DFT results

crystal, system, theory, remark, mean length of the stretching bonds [Å], Cartesian force constant between the bond's two atoms (along the bond) [eV/Å²]
α-cristobalite SiO2(101) with a single-silanol density of 4.9 nm⁻², "band of the symmetric Al-C stretch of CH3 bonded to Al (the lower in wavenumber of 2 such; one mode per cell) at the reacting site after the step O-SiMe3* + Al2Me6 → O-Al2Me5* + SiMe4 (earlier: SiMe3(NMe2) binds at O-H and loses NMe2 as HNMe2), simulation cell of 1.6 nm²", r²SCAN+rVV10, the product may have lower forms, 1.959, 12.0